DFT results

Task: estimate the GGA-PBEsol result for CaLaSe2 (space group P4/mmm, No. 123).
Answer: formation energy -1.99 eV per atom

Task: estimate the RPA@r2SCAN result for HfRuFeGe (space group F-43m, No. 216).
Answer: formation energy -0.48 eV per atom

Q: What does DFT-LDA give for Pt3Pb3Se5Te (space group P3m1, No. 156) (remark: doubtful: it includes the strain energy of another functional's geometry)?
A: The formation energy is -0.23 eV per atom.

Task: estimate the GGA-PBEsol result for V4AlSn (space group I422, No. 97).
Answer: formation energy 0.18 eV per atom

Task: estimate the GGA-PBEsol result for Fe4PtAl5 (space group P4/mmm).
Answer: formation energy -0.50 eV per atom

Task: estimate the SevenNet-0 (machine-learned potential) result for Au2SO3 (space group P2_1/c, No. 14) (remark: doubtful: it relaxed to a cell whose proportions differ from the given one's by over 8%).
Answer: formation energy -0.59 eV per atom

Task: estimate the OFR2 result for gallium orthotantalate (space group C2/m, No. 12) (remark: doubtful: it includes the strain energy of another functional's geometry).
Answer: formation energy -2.51 eV per atom

Q: What does MS-PBEl give for C17H15PO4 (space group P1, No. 1) (remark: doubtful: it includes the strain energy of another functional's geometry)?
A: The formation energy is -0.24 eV per atom.